First-principles data

With HSE06 hybrid DFT, we obtain for a Si dangling bond (backed by three Si, a centre of the Pb family) near the interface of Si2N2O on Si(001) (0.8 Å into the Si from interface 1, total charge 0, reaction: Si• + HF → Si-F + H) (remark: one path at one site in one model; the released atom ends up bonded, not free; an end point may not be fully relaxed; the path dips below its start; not checked against measurements) an initial-state energy on the reaction path, measured from the bare neutral dangling bond and isolated HF of 0.42 eV.
With r2SCAN meta-GGA, we obtain for Si dangling-bond defect of the Si_2O≡Si type near the interface of SiO₂ on Si(001) (1.2 Å into the Si from interface 1, total charge 0, reaction: Si• + HF → Si-F + H) (remark: one path at one site in one model; the released atom ends up bonded, not free; not checked against measurements) an initial-state energy on the reaction path, measured from the bare neutral dangling bond and isolated HF of -0.34 eV, a ΔEFS vs. DB⁰ + HF(g) of -1.42 eV and a total-energy change from separated reactants to separated products of -0.32 eV.